Computed values

* K2Te3 (Pnma), Bi substituting for Te (6-fold site), 1 in 24: PBEsol (remark: doubtful: it relaxed to a cell whose proportions differ from the given one's by over 8%) computed widest gap near the Fermi level 0.224 eV, computed gap between filled and empty levels 0.120 eV